DFT results

TiAl(101) on YF3(111) (β-YF3 structure); r²SCAN+rVV10; metal–substrate distance: 1.74 Å
In(101)/rhombohedral trifluoride-type AlF₃(01−12) stack; r²SCAN+rVV10; metal–substrate distance: 2.57 Å
Rh(111) on Sr-ended SrHfO3(101) (orthorhombic perovskite structure); r²SCAN+rVV10; metal–substrate distance: 2.37 Å
Sr(111) on Ta3N5(110) (pseudobrookite structure); r²SCAN+rVV10; metal–substrate distance: 1.68 Å
Ni(111)/zircon-type ZrSiO₄(101) stack; r²SCAN+rVV10; metal–substrate distance: 2.08 Å
Pd(111)/Hf-terminated orthorhombic perovskite-type SrHfO₃(010) stack; r²SCAN+rVV10; metal–substrate distance: 2.13 Å
Be(0001)/zinc blende-type BAs(110) stack; r²SCAN+rVV10; metal–substrate distance: 1.75 Å
Pt(001)/B-type pentoxide-type Nb₂O₅(110) stack; r²SCAN+rVV10; metal–substrate distance: 2.10 Å
Nb(110)/ZrO₂(100) (polar orthorhombic hafnia type) stack; r²SCAN+rVV10; metal–substrate distance: 1.38 Å
Tl(0001) on Nb2O5(100) (B-type pentoxide structure); r²SCAN+rVV10; metal–substrate distance: 2.52 Å
Cu₃Au(111)/ZrO₂(100) (polar orthorhombic hafnia type) stack; r²SCAN+rVV10; metal–substrate distance: 2.15 Å
Rh(001)/rutile-type MgF₂(110) stack; r²SCAN+rVV10; metal–substrate distance: 2.11 Å
Na(110) on BN(0001) (layered boron nitride structure); r²SCAN+rVV10; metal–substrate distance: 4.08 Å
Pd(111) on S-ended Ti2SC(0001) (211 MAX structure); r²SCAN+rVV10; metal–substrate distance: 2.03 Å
Ni(001)/Ti-terminated 211 MAX-type Ti₂AlC(0001) stack; r²SCAN+rVV10; metal–substrate distance: 2.11 Å
Al₃Sc(111)/SrO-terminated cubic perovskite-type SrTiO₃(001) stack; r²SCAN+rVV10; metal–substrate distance: 2.53 Å
Au(001)/ZrO₂(101) (tetragonal zirconia type) stack; r²SCAN+rVV10; metal–substrate distance: 2.08 Å
Cu(111) on MgSiN2(100) (β-NaFeO2 structure); r²SCAN+rVV10; metal–substrate distance: 1.92 Å
Ce(111)/ζ-Fe2N-type Mo₂C(111) stack; r²SCAN+rVV10; metal–substrate distance: 1.58 Å
Zn(0001)/Ti-terminated Mn5Si3-type Ti₅Si₃(10−11) stack; r²SCAN+rVV10; metal–substrate distance: 1.62 Å
Ni(111)/Zr-terminated orthorhombic perovskite-type SrZrO₃(010) stack; r²SCAN+rVV10; metal–substrate distance: 1.84 Å
Re(0001)/sinoite-type Si₂N₂O(110) stack; r²SCAN+rVV10; metal–substrate distance: 1.95 Å
Cr(110)/rutile-type RuO₂(110) stack; r²SCAN+rVV10; metal–substrate distance: 1.14 Å
Au(111)/Mg-terminated aluminium diboride-type MgB₂(0001) stack; r²SCAN+rVV10; metal–substrate distance: 2.16 Å